Simulation summary

compound  symmetry  case  theory  remark  result
Pt2B  -  (010) film, about 8 Å thick, with Au for the outermost Pt  DFT-r2SCAN  -  density of states within about 0.2 eV of the Fermi level 0.305 states/eV per atom
Hf2VS4Te2  C2/m  sheet, 1 layer  HSE06+D3(BJ)  doubtful  density of states within about 0.2 eV of the Fermi level 0.160 states/eV per atom
Sc5RhPd4  P4/mmm  (101) surface, 12.8 Å film  DFT-r2SCAN  doubtful: the k-mesh, or the interpolation on it, may be too coarse  density of states within about 0.2 eV of the Fermi level 0.537 states/eV per atom
PdAgF4 (100) surface  C2/m, monoclinic  14.3 Å film  SOGGA  -  density of states within about 0.2 eV of the Fermi level 0.401 states/eV per atom
SrPd5Bi2 (001) surface  Immm, orthorhombic  5.7 Å film  DFT-HSE06  -  density of states within about 0.2 eV of the Fermi level 0.614 states/eV per atom
Ir7Rh3  C2/m  (010) surface, 7.6 Å film  OFR2  -  density of states within about 0.2 eV of the Fermi level 1.601 states/eV per atom
MnRhCoSi (110) surface  F-43m, cubic  6.1 Å film  DFT-PBEsol  -  density of states within about 0.2 eV of the Fermi level 0.816 states/eV per atom; spin polarisation near the Fermi level 16.22 %; largest spin moment on one atom 3.665 μB
CaIr2Sn2 (110) surface  P4/nmm, tetragonal  8.7 Å film  r2SCAN+rVV10  -  density of states within about 0.2 eV of the Fermi level 0.515 states/eV per atom
Hf3CSb  Cmcm  (100) surface, 7.0 Å film  MS0  -  density of states within about 0.2 eV of the Fermi level 0.668 states/eV per atom
Mg3AuAg2  -  thin film exposing the (101) face, about 9 Å thick ({310} on the underlying cubic axes), with Cu for the outermost Ag  DFT-HSE06  -  density of states within about 0.2 eV of the Fermi level 0.303 states/eV per atom
GdPtSi  I41md  -  vdW-DF2  -  density of states within about 0.2 eV of the Fermi level 0.668 states/eV per atom; spin polarisation near the Fermi level -2.83 %; largest spin moment on one atom 6.745 μB
AuCu2Sn4  -  thin film exposing the (0001) face, about 9 Å thick (on the ordered crystal's own axes), with In for the outermost Sn  DFT-HSE06  -  density of states within about 0.2 eV of the Fermi level 0.471 states/eV per atom